First-principles data

[SevenNet-0 (machine-learned potential)] IrCo3GeSi3 [R3]: formation energy per atom = -0.51 eV atom⁻¹
[DFT (r2SCAN)] LiAgCuTe2 [C2/m] (remark: doubtful: it includes the strain energy of another functional's geometry): formation energy per atom = -0.14 eV atom⁻¹
[DFT-PBEsol] ordered GeS0.5Se0.5 [Pmn21] (remark: doubtful: it includes the strain energy of another functional's geometry): formation energy per atom = -0.26 eV atom⁻¹
[PBE+D3] SnGeS2Te2 [Pm] (remark: doubtful: this method may have relaxed the cell to another structure than the given one): formation energy per atom = -0.13 eV atom⁻¹
[RPBE] barium titanium oxide (Ba3TiO5) [I4/mcm] (remark: doubtful: it includes the strain energy of another functional's geometry): formation energy per atom = -2.70 eV atom⁻¹
[DFT-PBEsol] iron nickel sulfide (FeNi3S8) [R-3]: formation energy per atom = -0.45 eV atom⁻¹
[SCAN] L12 Pt3Ag [Pm-3m] (remark: doubtful: it includes the strain energy of another functional's geometry): formation energy per atom = 0.00 eV atom⁻¹
[LAK] Pb4SeTe3 [R-3m] (remark: doubtful: it includes the strain energy of another functional's geometry): formation energy per atom = -0.46 eV atom⁻¹
[DFT-PBE] Pt-Cd compound Pt3Cd4 [C2/m]: formation energy per atom = -0.21 eV atom⁻¹
[MACE-MPA-0 (machine-learned potential)] HfTiSe2Te2 [P2/m]: formation energy per atom = -0.99 eV atom⁻¹
[DFT-PBEsol] AsGaAlSb3 [Imm2]: formation energy per atom = 0.10 eV atom⁻¹
[vdW-DF-cx] WMoS2Se2 [P3m1] (remark: doubtful: it includes the strain energy of another functional's geometry): formation energy per atom = -0.82 eV atom⁻¹
[DFT (r2SCAN)] Mg2CdSe2S [Cmc21]: formation energy per atom = -1.27 eV atom⁻¹
[DFT (r2SCAN)] As2SbTe2S [P-3m1]: formation energy per atom = 0.21 eV atom⁻¹
[DFT-PBEsol] Mg4SSeTe2 [Aem2]: formation energy per atom = -1.05 eV atom⁻¹
[PET-OMat-S (machine-learned potential)] scandium magnesium bismuth antimonide (ScMgBiSb) [P4/nmm]: formation energy per atom = -0.38 eV atom⁻¹
[rSCAN] TaNbO5 [I4mm] (remark: doubtful: it includes the strain energy of another functional's geometry): formation energy per atom = -2.87 eV atom⁻¹
[DFT (r2SCAN)] Mn-Co-Ni compound MnCoNi6 [P4/mmm] (remark: doubtful: it includes the strain energy of another functional's geometry): formation energy per atom = -0.10 eV atom⁻¹
[DFT (LDA)] ordered NbAs0.25P0.75 [Cc], Cc ordering, 38% unlike pairs (remark: doubtful: it includes the strain energy of another functional's geometry): formation energy per atom = -1.02 eV atom⁻¹
[revPBE] calcium lead sulfide (CaPbS2) [P4/mmm]: formation energy per atom = -1.28 eV atom⁻¹
[DFT (LDA)] In6WSSe4, isolated sheet (remark: doubtful: it includes the strain energy of another functional's geometry): formation energy per atom = -0.06 eV atom⁻¹
[DFT-PBEsol] niobium titanium oxide (Nb3TiO8) [P2/m]: formation energy per atom = -2.74 eV atom⁻¹
[DFT-PBE] iron cobalt nickel boride (FeCoNi2B4) [Pmm2]: formation energy per atom = -0.31 eV atom⁻¹
[DFT (LDA)] InGa7N8 [Cmm2] (remark: doubtful: it includes the strain energy of another functional's geometry): formation energy per atom = -0.39 eV atom⁻¹